DFT results

We ran r2SCAN+rVV10 on the reaction RuO4 → RuO3* + O* at a full inhibitor layer of HCOOH (bound by HCOOH → CHO2* + ½ H2; 6.7 per nm²) on bare Cu(111) surface (slab cell with a surface area of 1.48 nm²) (remark: a surface atom is drawn up, over an unknown barrier; an unconfirmed saddle; the inhibitors move aside, over an unknown barrier) and found that its Bader charge of the reacting Ru atom at the transition state is 1.89 e and its Bader charge of the reacting O atom at the transition state is -1.05 e. We ran transition-state theory on optB88-vdW//r2SCAN+rVV10 on WCl5 adsorbed on a full inhibitor layer of (dimethylamino)trimethylsilane (bound by SiMe3(NMe2) → SiC5H14N* + ½ H2; 2.0 per nm²), less one molecule per cell, on bare W(110) surface (slab cell with a surface area of 1.48 nm²) (remark: not checked against measurements; with estimated vibrations) and found that its Arrhenius activation energy for molecular desorption (400 °C) is 6.05 eV, its log10 of the rate constant for non-dissociative desorption in s⁻¹ at 250 °C is -40.8, its log10 of the rate constant for non-dissociative desorption in s⁻¹ at 400 °C is -27.7 and its log10 of the rate constant for non-dissociative desorption in s⁻¹ at 550 °C is -19.5. When a Zr substitutional on Ga in zinc indium gallium oxide (ZnInGaO₄) (R3m) (ordered approximant, net defect charge +1 e) is calculated with hybrid DFT (HSE06) (remark: its small supercell probably lowers the symmetry), the Zr–O distance to the 3 nearest O neighbors is 1.98 Å, the Zr–O stretching force constant for the 3 nearest O neighbors is 14.3 eV/Å², the distance from Zr to each of its 4th through 5th closest O neighbors is 2.06 Å and the k_stretch(Zr–O) for the 4th–5th nearest O is 7.6 eV/Å². When a Sc substitutional on Ca in cubic CaF₂ is calculated with r2SCAN with HSE06 band edges (remark: this method missed its lab check on levels), the zero-phonon transition energy for hole capture by the q = 0 defect is 7.59 eV, the relaxation energy E_rel (hole capture, initial charge 0) is 1.61 eV, the ⟨ħω⟩ (h⁺ capture, initial q = 0) is 50 meV, the lower bound on the Huang–Rhys factor S for hole capture in charge state 0 is 32.5, the classical barrier height E_b for nonradiative h⁺ capture at q = 0 is 5.56 eV and the emission linewidth at 300 K for hole capture by the 0 charge state is 0.77 eV.